compound & case & method & remark & result \\
\hline
perovskite SrTiO$_3$:Zr (1 Zr_Ti per 4 f.u.) & (001) film clamped to the lattice of SrMoO3, space group P1 & DD-PBE0 on r2SCAN+rVV10 geometries & not checked against measurements; for one orientation of the dopants & calculated band gap 4.02 eV \\
P21/c monoclinic phase of ZrO$_2$ with Mg dopants at 3.12% of cation sites and charge-neutralizing O vacancies at 1.56% of sites & clamped to the polar phase's (111) plane at +1% biaxial strain, in its own lowest orientation, one quasi-random Zr31MgO63 cell & HSE06 on r2SCAN+rVV10 geometries & not checked against measurements; the monoclinic phase is strongly distorted & calculated band gap (counting any defect levels) 5.00 eV \\
antipolar orthorhombic (Pbca) Hf0.5Zr0.5O2 with Nb on 12.5% of the cation sites and compensating vacancies on 3.12% of the cation sites & stress-free, one quasi-random Zr14Hf13Nb4O64 cell & HSE06 on r2SCAN+rVV10 geometries & not checked against measurements & calculated band gap (counting any defect levels) 4.35 eV \\
wurtzite GaN with Li on 12.5% of the cation sites and Ta on 12.5% of the cation sites & stress-free, one quasi-random Ga36Li6Ta6N48 cell & HSE06 & this method missed its lab check & calculated band gap (counting any defect levels) 1.61 eV \\
polar orthorhombic (Pca21) HfO2 with Ce on 12.5% of the cation sites, with the dopants filling adjacent cation planes in turn, normal to the polar phase's a axis & stress-free, Hf28Ce4O64 cell, uniform polarization reversal through the tetragonal structure & HSE06 on r2SCAN+rVV10 geometries & the tetragonal structure is no minimum here, so the path may pass by others & calculated band gap (at the transition state) 4.04 eV \\
Sr-Sn co-doped wurtzite GaN with 8.33% Sr and 8.33% Sn on the cation sites & stress-free, one quasi-random Ga40Sr4Sn4N48 cell & LDA & the same calculation in HSE06 missed its lab check & calculated band gap (counting any defect levels) 1.00 eV \\
P21/c monoclinic phase of HfO$_2$ with Cd dopants at 9.38% of cation sites and charge-neutralizing O vacancies at 4.69% of sites & stress-free, one quasi-random Hf29Cd3O61 cell & HSE06 & not checked against measurements & calculated band gap (counting any defect levels) 4.74 eV \\
rock-salt MgO supercell with 2 of its 16 Mg atoms replaced by Be & one quasi-random cell, (111) film at -1% biaxial strain, space group P1 & HSE06 on r2SCAN+rVV10 geometries & not checked against measurements & calculated band gap 6.59 eV \\
wurtzite-structure AlN with 33.3% of its cation sites occupied by Y & (0001) film at 0% biaxial strain, one quasi-random Al32Y16N48 cell & r2SCAN+rVV10 & the same calculation in HSE06 missed its lab check & calculated band gap (counting any defect levels) 3.16 eV \\
wurtzite-type ZnO & stress-free & HSE06 & this method missed its lab check & calculated band gap 2.53 eV \\
polar orthorhombic (Pca21) Hf$_{0.5}$Zr$_{0.5}$O$_2$ with La on 6.25% of the cation sites and compensating vacancies on 1.56% of the O sites & (001) film at +2% biaxial strain, one quasi-random Hf15Zr15La2O63 cell & r2SCAN & not checked against measurements & calculated band gap (counting any defect levels) 3.93 eV \\
centrosymmetric orthorhombic (Pbcn) Hf$_{0.5}$Zr$_{0.5}$O$_2$ with Be dopants on 3.12% of the metal sites and dopant-compensating vacancies on 1.56% of the O sites & stress-free, one quasi-random Zr16Hf15BeO63 cell & r2SCAN+rVV10 & not checked against measurements & calculated band gap (counting any defect levels) 4.52 eV \\
Ca-V co-doped wurtzite AlN with 33.3% Ca and 16.7% V on the cation sites & stress-free, one quasi-random Al24Ca16V8N48 cell & r2SCAN & the same calculation in HSE06 missed its lab check & calculated band gap (counting any defect levels) 0.92 eV \\
ZrO$_2$ in the monoclinic P21/c phase with cation-site fractions of 6.25% La and 6.25% Gd and a compensating O-site vacancy fraction of 3.12% & stress-free, one quasi-random Zr28La2Gd2O62 cell & HSE06 & not checked against measurements; 4f levels left out & calculated band gap (counting any defect levels) 5.33 eV \\
(Dy, Ta) co-doped anatase TiO$_2$ (1 Dy_Ti + 1 Ta_Ti in 8 f.u.) & lowest arrangement found, stress-free, space group P1 & PBEsol & not checked against measurements; 4f levels left out & calculated band gap 2.12 eV \\
Sr-Ge co-doped wurtzite GaN with 8.33% Sr and 8.33% Ge on the cation sites & stress-free, one quasi-random Ga40Sr4Ge4N48 cell & HSE06 & this method missed its lab check & calculated band gap (counting any defect levels) 2.37 eV \\
perovskite-type SrHfO$_3$ incorporating 1 Sc on the Hf sublattice and 1 H in the interstices per 8 formula units & lowest arrangement found, stress-free, space group P1 & HSE06 on r2SCAN+rVV10 geometries & not checked against measurements & calculated band gap 5.82 eV \\
defective monoclinic HfO$_2$ (P21/c) containing non-charge-compensated O vacancies, 3.12% of O sites & clamped to the polar phase's (001) plane at -2% biaxial strain, in its own lowest orientation, Hf32O62 cell & r2SCAN+rVV10 & not checked against measurements & calculated band gap (counting any defect levels) 1.37 eV \\
Y-doped antipolar orthorhombic Pbca ZrO$_2$ with 6.25% Y on the cation sites and 1.56% charge-compensating O vacancies on the O sites & clamped to the polar phase's (111) plane at -2% biaxial strain, in its own lowest orientation, one quasi-random Zr30Y2O63 cell & HSE06 on r2SCAN+rVV10 geometries & not checked against measurements & calculated band gap (counting any defect levels) 4.79 eV \\
perovskite SrTiO3 & (110) film at +3% biaxial strain, space group Cc & HSE06 on r2SCAN+rVV10 geometries & not checked against measurements & calculated band gap 3.75 eV \\
layered Ruddlesden-Popper perovskite Ba$_3$Zr$_2$O$_7$ & (001) film at 0% biaxial strain, space group I4/mmm & HSE06 on r2SCAN+rVV10 geometries & not checked against measurements; functionals give different space groups & calculated band gap 4.72 eV \\
B3-type AlN with Er at 4.17% cation-site occupancy & stress-free, one quasi-random Al46Er2N48 cell & HSE06 on r2SCAN+rVV10 geometries & this method missed its lab check; 4f levels left out & calculated band gap (counting any defect levels) 4.40 eV \\
180° domain wall parallel to (21$\bar{3}$0) in MgTe (wurtzite, P6_3mc) & an IDB* with a kink every 2½ cells, whose step moves those kinks, at -3% biaxial strain across the polar axis & r2SCAN+rVV10 & not checked against measurements; small changes of the gap are unreliable & calculated band gap (of a single domain, on the supercell's k-mesh) 3.09 eV; calculated band gap (with the walls, on the supercell's k-mesh) 3.13 eV; valence band edge relative to a single domain's 0.00 eV; conduction band edge relative to a single domain's 0.04 eV \\
TiO$_2$ (rutile phase, 8-f.u. supercell, 1 Ti replaced with Sn) & (110) film clamped to the lattice of SnO2, space group Cm & DD-PBE0 on r2SCAN+rVV10 geometries & not checked against measurements & calculated band gap 3.39 eV \\
defective monoclinic HfO$_2$ (P21/c) containing non-charge-compensated O vacancies, 6.25% of O sites & stress-free, Hf32O60 cell & HSE06 on r2SCAN+rVV10 geometries & not checked against measurements & calculated band gap (counting any defect levels) 1.58 eV \\
wurtzite AlN with 8.33% B on the cation sublattice, the B atoms occupying only every other basal plane & stress-free, Al44B4N48 cell & r2SCAN+rVV10 & the same calculation in HSE06 missed its lab check & calculated band gap (counting any defect levels) 4.94 eV \\
Hf$_{0.5}$Zr$_{0.5}$O$_2$ in the polar orthorhombic Pca2_1 structure with Al replacing 12.5% and Ge replacing 6.25% of the cations, charge-balanced by vacancies on 3.12% of the O sites & stress-free, one quasi-random Hf13Zr13Al4Ge2O62 cell & HSE06 on r2SCAN+rVV10 geometries & not checked against measurements; the polar phase is strongly distorted & calculated band gap (counting any defect levels) 5.24 eV \\
polar o-phase of Hf$_{0.5}$Zr$_{0.5}$O$_2$ (Pca2₁) & clamped to the polar phase's (001) plane at +3% biaxial strain, in its own lowest orientation, one quasi-random Hf16Zr16O64 cell & HSE06 on r2SCAN+rVV10 geometries & not checked against measurements & calculated band gap 5.63 eV \\
P42/nmc tetragonal ZrO$_2$, Pb on 9.38% of cation sites, compensating O vacancies on 4.69% of O sites & stress-free, one quasi-random Zr29Pb3O61 cell & PBEsol & not checked against measurements; the tetragonal cell is distorted, and is tetragonal only on average & calculated band gap (counting any defect levels) 3.09 eV \\
polar orthorhombic (Pca21) HfO2 with Gd on 6.25% of the cation sites, Si on 3.12% of the cation sites and compensating vacancies on 1.56% of the O sites & stress-free, one quasi-random Hf29Gd2SiO63 cell, uniform polarization reversal through the tetragonal structure & HSE06 on r2SCAN+rVV10 geometries & 4f levels left out & calculated band gap (at the transition state) 5.43 eV \\
wurtzite AlN with Zn on 6.25% of the cation sites and compensating vacancies on 2.08% of the N sites & stress-free, one quasi-random Al45Zn3N47 cell, uniform polarization reversal through the layered hexagonal structure & HSE06 on r2SCAN+rVV10 geometries & - & calculated band gap (at the transition state) 1.98 eV \\
P21/c monoclinic phase of ZrO$_2$ with Ba dopants at 9.38% of cation sites and charge-neutralizing O vacancies at 4.69% of sites & stress-free, one quasi-random Zr29Ba3O61 cell & HSE06 on r2SCAN+rVV10 geometries & not checked against measurements & calculated band gap (counting any defect levels) 5.08 eV \\